Simulation summary

[HSE06] Pd1 S2 Ti1 (space group P-6m2): bulk modulus = 98 GPa
[PET-OMAD-S (machine-learned potential)] Nb10 Pd1 Pt1 (space group C2/m): bulk modulus = 171 GPa
[PET-OMat-S (machine-learned potential)] WMo6 (space group I4/mmm): bulk modulus = 254 GPa
[MACE-MPA-0 (machine-learned potential)] Eu2 S1 Te1 (space group P4/mmm): bulk modulus = 42 GPa
[MACE-MPA-0+D3(BJ) (machine-learned potential)] Ga1 Li1 S4 Zn2 (space group I-42m): bulk modulus = 66 GPa
[PBEsol] Mg1 N1 Zr2 (space group Cmcm): bulk modulus = 107 GPa
[PBEsol] Fe7Pd (space group Pmmm): bulk modulus = 182 GPa
[SevenNet-0+D3(BJ) (machine-learned potential)] Sr2Ca2PBiO (space group I4mm): bulk modulus = 49 GPa
[EAM (force field)] Ag8 Fe1 (space group I4/mmm) (remark: not the ground state): bulk modulus = 116 GPa
[PBEsol] SrCaS4 (space group C2/m): bulk modulus = 47 GPa
[vdW-DF] Si1 Te1 (space group Cmc21), initial space group Cmc21: bulk modulus = 30 GPa
[PET-MAD-S 1.6 (machine-learned potential)] Ag2 Ge1 S3 Se1 Sr1 (space group P2): bulk modulus = 41 GPa
[PET-MAD-S 1.6+D3(BJ) (machine-learned potential)] Rn (space group Fm-3m), started as fcc: bulk modulus = 3 GPa
[PET-OMat-S (machine-learned potential)] Al7 Nb2 Ni2 Ta1 (space group Cm): bulk modulus = 134 GPa
[MACE-MPA-0 (machine-learned potential)] As4 Be1 Mg1 Pb1 Sn1 (space group C2), chemically ordered, C2: bulk modulus = 56 GPa
[MACE-MPA-0 (machine-learned potential)] VTa3B4 (space group Pmm2): bulk modulus = 319 GPa